Simulation summary

Rb2Pd3Te4 in Fddd | rev-vdW-DF2 | E_form -0.61 eV atom⁻¹
ordered NbAs0.5P0.5 in No. 44 | PBEsol (remark: doubtful: it includes the strain energy of another functional's geometry) | E_form -0.90 eV atom⁻¹
Ge2SbInTe5 in No. 156 | PET-OMAD-S (machine-learned potential) (remark: doubtful: it includes the strain energy of another functional's geometry) | E_form -0.15 eV atom⁻¹
3C-SiC in No. 216 | PET-OMAD-S+D3(BJ) (machine-learned potential) | E_form -0.31 eV atom⁻¹ [expt.: formation enthalpy = -65.3 kJ/mol (cubic, beta, 298.15 K)]
osmium technetium oxide (OsTcO6) in No. 123 | PBEsol | E_form -1.28 eV atom⁻¹
Al8P2Bi3Sb3 in No. 156 | SCAN (remark: doubtful: it includes the strain energy of another functional's geometry) | E_form -0.16 eV atom⁻¹
L12 Cu3Au in No. 221 | PBEsol | E_form -0.05 eV atom⁻¹ [expt.: formation enthalpy = -26.8 kJ/mol (L12)]
HfAlC2 in P4/mmm | PW91 | E_form -0.10 eV atom⁻¹